DFT results

With DD-PBE0 on HSE06 geometries, we obtain for the C-Y pair (C_O–Y_Al) in α-aluminium oxide (R-3c) (charge -1, spin 1/2, about C1 symmetry, nucleus: Al with 5 O at 1.85 to 2.04 Å and 1 C at 1.91 Å, 1.91 Å from the atom with the most spin) (remark: the isotropic part lacks core polarization) an a_iso(²⁷Al) of -38.9 MHz and a ²⁷Al anisotropic hyperfine constant b (A∥ = a + 2b) of 2.64 MHz.